Formula, System, Method, Remark, net growth per cycle (GPC) of Ir at 200 °C [atoms/nm²], net growth per cycle (GPC) of Si at 200 °C [atoms/nm²], net growth per cycle (GPC) of Ir at 300 °C [atoms/nm²], net growth per cycle (GPC) of Si at 300 °C [atoms/nm²], net growth per cycle (GPC) of Ir at 400 °C [atoms/nm²], net growth per cycle (GPC) of Si at 400 °C [atoms/nm²]
"thermal ALD of IrSi on Si-terminated IrSi(011) (axes b < a < c) from IrCl3, then SiH4", "doses: 10 Pa for 2 s then 100 Pa for 10 s, with 5 s purges", a mean-field microkinetic model on RPBE//rev-vdW-DF2 (worse than guessing on published processes), "this model missed its lab check; growth from the precursor alone may be false; some by-products' volatility is assumed; saturation is unsure, as dense layers rebuild the surface; unlimited, CVD-like growth from an endless supply of gas, off the film's composition", 170, 17, 9400, 620, 84000, 1500